Simulation summary

formula  space group  theory  remark  result
MgLuNO  P4/mmm  GGA-PBEsol  -  elastic constant C13 88.12 GPa; elastic constant C33 373.4 GPa; elastic constant C44 132.2 GPa; Poisson's ratio (Hill average) 0.190; longitudinal speed of sound in a polycrystal 6.491 km/s; transverse speed of sound in a polycrystal 4.016 km/s
MnFe2Pd3  P4/mmm  r²SCAN  not the ground state  elastic constant C13 140.7 GPa; elastic constant C33 231.6 GPa; elastic constant C44 88.73 GPa; largest spin moment on one atom 4.156 μB; Poisson's ratio (Hill average) 0.321; longitudinal speed of sound in a polycrystal 5.141 km/s
Sc2O2Se  P-3m1  rVV10  -  elastic constant C13 83.48 GPa; elastic constant C33 219.6 GPa; elastic constant C44 80.71 GPa; Poisson's ratio (Hill average) 0.273; longitudinal speed of sound in a polycrystal 6.960 km/s; transverse speed of sound in a polycrystal 3.890 km/s
TaIr2In  I4/mmm  GGA-PBEsol  -  elastic constant C13 196.4 GPa; elastic constant C33 432.4 GPa; elastic constant C44 100.9 GPa; Drude plasma energy (along c) 4.573 eV; resistivity times mean free path, ρλ (along c) 15.04 10⁻¹⁶ Ω m²; Poisson's ratio (Hill average) 0.327
TlCdInCl6  P312  GGA-PBEsol  -  elastic constant C13 14.46 GPa; elastic constant C33 17.80 GPa; elastic constant C44 8.13 GPa; Poisson's ratio (Hill average) 0.339; longitudinal speed of sound in a polycrystal 2.694 km/s; transverse speed of sound in a polycrystal 1.328 km/s
V2CuGa  P4/mmm  HISS  -  elastic constant C13 159.8 GPa; elastic constant C33 242.0 GPa; elastic constant C44 115.5 GPa; Poisson's ratio (Hill average) 0.342
K2TeBr4  I4/mmm  LDA  -  elastic constant C13 6.19 GPa; elastic constant C33 23.12 GPa; elastic constant C44 6.14 GPa; Poisson's ratio (Hill average) 0.280; longitudinal speed of sound in a polycrystal 2.667 km/s; transverse speed of sound in a polycrystal 1.475 km/s
Al4P2AsSb  P3m1  GGA-PBEsol  -  elastic constant C13 37.00 GPa; elastic constant C33 147.6 GPa; elastic constant C44 29.43 GPa; Poisson's ratio (Hill average) 0.280; Vickers hardness (empirical estimate) 5.620 GPa; longitudinal speed of sound in a polycrystal 6.066 km/s
Ti2TaNi  P4/mmm  GGA-PBEsol  doubtful: it relaxed to a cell whose proportions differ from the given one's by over 8%  elastic constant C13 161.6 GPa; elastic constant C33 158.6 GPa; elastic constant C44 81.49 GPa; Poisson's ratio (Hill average) 0.397; longitudinal speed of sound in a polycrystal 4.782 km/s; transverse speed of sound in a polycrystal 1.973 km/s
MgCd2ZnSe4  R3m  GGA-PBEsol  -  elastic constant C13 36.57 GPa; elastic constant C33 88.70 GPa; elastic constant C44 14.56 GPa; Poisson's ratio (Hill average) 0.354; longitudinal speed of sound in a polycrystal 3.887 km/s; transverse speed of sound in a polycrystal 1.849 km/s
Sr3SeO6  R-3  GGA-PBEsol  -  elastic constant C13 73.59 GPa; elastic constant C33 184.8 GPa; elastic constant C44 36.53 GPa; Poisson's ratio (Hill average) 0.358; longitudinal speed of sound in a polycrystal 5.477 km/s; transverse speed of sound in a polycrystal 2.578 km/s
Cs2Mg2PBi  P4mm  GGA-PBEsol  -  elastic constant C13 10.84 GPa; elastic constant C33 24.03 GPa; elastic constant C44 10.20 GPa; Poisson's ratio (Hill average) 0.203; longitudinal speed of sound in a polycrystal 2.850 km/s; transverse speed of sound in a polycrystal 1.740 km/s
Al2AsSb  P-4m2  HSE  -  elastic constant C13 46.99 GPa; elastic constant C33 100.2 GPa; elastic constant C44 47.69 GPa; Poisson's ratio (Hill average) 0.255; Vickers hardness (empirical estimate) 5.722 GPa; longitudinal speed of sound in a polycrystal 5.366 km/s
MoPt2Au  P4/mmm  GGA-PBEsol  -  elastic constant C13 196.9 GPa; elastic constant C33 330.1 GPa; elastic constant C44 80.44 GPa; Poisson's ratio (Hill average) 0.343; longitudinal speed of sound in a polycrystal 4.444 km/s; transverse speed of sound in a polycrystal 2.172 km/s
Fe3InAl2  P4/mmm  GGA-PBEsol  -  elastic constant C13 84.55 GPa; elastic constant C33 141.2 GPa; elastic constant C44 99.56 GPa; largest spin moment on one atom 2.013 μB; Poisson's ratio (Hill average) 0.254; longitudinal speed of sound in a polycrystal 5.473 km/s
Be2CdZn3Se6  P3m1  GGA-PBEsol  -  elastic constant C13 38.51 GPa; elastic constant C33 141.5 GPa; elastic constant C44 24.55 GPa; Poisson's ratio (Hill average) 0.305; longitudinal speed of sound in a polycrystal 4.465 km/s; transverse speed of sound in a polycrystal 2.365 km/s
Ag2CuIn  P4/mmm  GGA-PBEsol  -  elastic constant C13 96.00 GPa; elastic constant C33 135.2 GPa; elastic constant C44 45.32 GPa; Poisson's ratio (Hill average) 0.380
TaRuGe  P-6m2  GGA-PBEsol  -  elastic constant C13 106.8 GPa; elastic constant C33 422.8 GPa; elastic constant C44 69.18 GPa; Drude plasma energy (mean over directions) 5.742 eV; Drude plasma energy (in the basal plane) 5.063 eV; Drude plasma energy (along c) 6.902 eV
Sr2PI  P-3m1  GGA-PBEsol  -  elastic constant C13 11.30 GPa; elastic constant C33 64.20 GPa; elastic constant C44 9.28 GPa; Poisson's ratio (Hill average) 0.282; longitudinal speed of sound in a polycrystal 3.481 km/s; transverse speed of sound in a polycrystal 1.919 km/s
BaIrGe2  R-3m  HSE  -  elastic constant C13 49.02 GPa; elastic constant C33 100.7 GPa; elastic constant C44 43.48 GPa; Poisson's ratio (Hill average) 0.321; longitudinal speed of sound in a polycrystal 3.888 km/s; transverse speed of sound in a polycrystal 1.996 km/s
CsRb2At3  P-3m1  GGA-PBEsol  -  elastic constant C13 8.32 GPa; elastic constant C33 12.52 GPa; elastic constant C44 8.04 GPa; Poisson's ratio (Hill average) 0.304; longitudinal speed of sound in a polycrystal 1.808 km/s; transverse speed of sound in a polycrystal 0.958 km/s
HfTiZnGa  I-4m2  GGA-PBEsol  -  elastic constant C13 105.1 GPa; elastic constant C33 168.8 GPa; elastic constant C44 99.67 GPa; Drude plasma energy (mean over directions) 3.722 eV; Drude plasma energy (in the basal plane) 4.209 eV; Drude plasma energy (along c) 2.478 eV
Mg3HgO4  P-6m2  AM05  -  elastic constant C13 83.04 GPa; elastic constant C33 184.9 GPa; elastic constant C44 48.72 GPa; Poisson's ratio (Hill average) 0.415
Ga2AlP2As  I-4m2  GGA-PBEsol  -  elastic constant C13 58.67 GPa; elastic constant C33 122.3 GPa; elastic constant C44 60.16 GPa; Poisson's ratio (Hill average) 0.255; Vickers hardness (empirical estimate) 7.129 GPa; longitudinal speed of sound in a polycrystal 5.998 km/s